PET-OMat-S (machine-learned potential) run on FeTiO4 (C222, #21), uniaxial strain ∥ [110]: +0.75% finished: energy difference ΔE with respect to the unstrained lattice = 0.279 meV/atom, uniaxial stress σ (positive in tension) = 1.008 GPa
PW91 run on Ti2CN (P4/mmm, #123), biaxial ε_∥ = +3%, (001) plane (remark: doubtful: it includes the strain energy of another functional's geometry) finished: energy difference ΔE with respect to the unstrained lattice = 11.05 meV/atom